Calculated properties

## Ga₃InS₂Se₄ (P1)
PBEsol results
polycrystalline transverse sound velocity: 1.966 km s⁻¹
elastic-constant Debye temperature T_D: 223.4 K

## Mg3Cd3S4Te2 (P3m1)
r2SCAN results
lowest optical phonon frequency at Γ (imaginary shown as negative): 23.31 1/cm

## GaRuGe (F-43m)
HSE06 results
N(E) within ~0.2 eV of E_F: 0.468 states/eV per atom
Fermi velocity averaged over the Fermi surface: 8.436 10⁵ m/s
arithmetic mean of the Voigt and Reuss shear moduli: 20.13 GPa
polycrystalline Young's modulus (Hill): 57.74 GPa
elastic modulus C11: 164.5 GPa
elastic modulus C12: 137.4 GPa

## Pt₃Zr₃Ge₂C (I-4m2)
mBEEF results
harmonic mean of the directional hole effective masses: 0.348 m₀

## SrBaSi (F-43m)
PBEsol results
remark: doubtful: the gap is so narrow that the bands may be crossed or inverted
theoretical band-gap energy: 0.07 eV

## SnGe₂N₄ (Imma)
r2SCAN results
effective mass of electrons: 0.17 m₀

## InAcLi₂Se₃S (Cm)
r2SCAN+D3(BJ)-ATM+SOC results
formation energy: -1.56 eV atom⁻¹

## ReCaF₆ (R-3), -2% equibiaxial strain in (11-20)
HSE06 results
volume per atom: 17.8 Å3/atom